Within HSE06 on r²SCAN geometries, an In atom (bonded to 5 O at 2.04 to 2.27 Å) in amorphous InGaZnO4 of low density (4.75 g/cm³) (defect-free, quenched sample 4) (remark: such values missed their lab check, which had only other elements; a learned potential made the glass) is found to have a C_Q(¹¹⁵In) of 256 MHz.